DFT results

oxygen vacancy near the a-HfO2/a-In3GaZn2O8 interface, a-In3GaZn2O8 side, 1.7 Å from interface 1, local coordination 1 Ga + 2 In + 1 Zn by HSE06 (remark: one site in one model; a metastable level; the glass itself may hold the carrier; this method missed its lab check) → transition level above valence band of amorphous In3GaZn2O8 (+1/0) 1.43 eV, transition level below conduction band of amorphous In3GaZn2O8 (+1/0) 0.83 eV, transition level above valence band of amorphous HfO2 (+1/0) 1.77 eV, transition level below conduction band of amorphous HfO2 (+1/0) 3.78 eV
W on In's site near the interface of amorphous Al2O3 on amorphous In3GaZn2O8, 2.5 Å into the amorphous In3GaZn2O8 from interface 1 by HSE06 (remark: one site in one model; one charge is only metastable; the glass itself may hold the carrier; this method missed its lab check) → transition level above valence band of amorphous In3GaZn2O8 (+3/+2) 2.48 eV